formula & functional & hole eff. mass (directional harmonic avg.) [m_e] \\
\hline
ZrNiSn half-Heusler & LAK & 0.575 \\
Ruddlesden-Popper Ba2SnO4 & DFT (PBEsol) & 1.698 \\